First-principles data

crystal & case & functional & remark & result \\
\hline
unsupported 8-cation-layer (101) slab cleaved from ferroelectric o-ZrO$_{2}$ (Pca21) & polar axis along c, under -1.5% biaxial strain, 1 OH⁻ adsorbed on the positive surface and 1 H⁺ on the negative surface per 36 Å² cell & r2SCAN+rVV10 & not checked against measurements & Δd_7,8/d$_{bulk}$ (cation layers counted from the positive-polarization face) -9.5 % \\
slab model of the tetragonal HfO$_{2}$ (112) surface (P42/nmc, free-standing, 8 cation layers) & pristine surface, indexed using lattice parameters 3.6, 3.6 and 5.2 Å & r2SCAN+rVV10 & this method missed its lab check; it may have no barrier to the lower form; only metastable & bulk-referenced out-of-plane strain between cation planes 7 and 8 (labeled from the higher-vacuum-level side) -24.3 % \\
a free-standing (110) film of 18 cation layers cut from anatase (I41/amd) TiO2 & bare & r2SCAN+rVV10 & this method missed its lab check & (d_7,8 − d$_{bulk}$)/d$_{bulk}$ for cation planes numbered from the surface (mean over both sides of the slab) -3.7 %; (d_8,9 − d$_{bulk}$)/d$_{bulk}$ for cation planes numbered from the surface (mean over both sides of the slab) 3.1 %; (d_9,10 − d$_{bulk}$)/d$_{bulk}$ for cation planes numbered from the surface (mean over both sides of the slab) -2.9 % \\
a free-standing (210) film of 16 cation layers cut from rock salt (Fm-3m) MgO & 2×1 cell, with 4 H2O taken up on each face per 39 Å² cell & r2SCAN+rVV10 & not checked against measurements & (d_7,8 − d$_{bulk}$)/d$_{bulk}$ for cation planes numbered from the surface (mean over both sides of the slab) -0.3 %; (d_8,9 − d$_{bulk}$)/d$_{bulk}$ for cation planes numbered from the surface (mean over both sides of the slab) 0.2 % \\
a free-standing (110) film of 16 cation layers cut from rock salt (Fm-3m) ZnO & bare & r2SCAN+rVV10 & this method missed its lab check & (d_7,8 − d$_{bulk}$)/d$_{bulk}$ for cation planes numbered from the surface (mean over both sides of the slab) -0.2 %; (d_8,9 − d$_{bulk}$)/d$_{bulk}$ for cation planes numbered from the surface (mean over both sides of the slab) 0.2 % \\
free-standing α-Ga$_{2}$O$_{3}$(01-12) slab (corundum, R-3c) with 14 cation layers & pristine surface, indexed using lattice parameters 5.0, 5.0 and 13.4 Å & r2SCAN+rVV10 & this method missed its lab check & (d_7,8 − d$_{bulk}$)/d$_{bulk}$ for cation planes numbered from the surface (mean over both sides of the slab) -0.3 % \\
a free-standing (101) film of 8 cation layers cut from polar orthorhombic (Pca21) Hf0.5Zr0.5O2 & polar axis c, Hf and Zr in alternate planes, with 1 × (O replaced by N on the positive face and O replaced by F on the negative face) per 37 Å² cell & r2SCAN+rVV10 & not checked against measurements & Δd_7,8/d$_{bulk}$ (cation layers counted from the positive-polarization face) -9.2 % \\
free-standing α-Al$_{2}$O$_{3}$(10-10) slab (corundum, R-3c) with 12 cation layers & each surface loses 2 O per 62 Å² cell and gains 2 F per O lost, hkl referred to a 4.8 × 4.8 × 13.0 Å cell & r2SCAN+rVV10 & not checked against measurements & bulk-referenced out-of-plane strain between cation planes 7 and 8 (labeled from the higher-vacuum-level side) -0.4 %; bulk-referenced out-of-plane strain between cation planes 8 and 9 (labeled from the higher-vacuum-level side) 0.7 %; bulk-referenced out-of-plane strain between cation planes 9 and 10 (labeled from the higher-vacuum-level side) -1.5 %; bulk-referenced out-of-plane strain between cation planes 10 and 11 (labeled from the higher-vacuum-level side) 3.8 %; bulk-referenced out-of-plane strain between cation planes 11 and 12 (labeled from the higher-vacuum-level side) -3.0 % \\